zinc-doped GaSb with a dopant concentration of 10^20.03 cm⁻³, annealed at 400 °C after growth at 400 °C, an anion share of 0.85 and a hydrogen partial pressure of 10^−3 bar by VASP (PBEsol with hybrid band edges) (remark: in holes, at the solubility limit) → common logarithm of the doping limit per cubic centimetre 20.14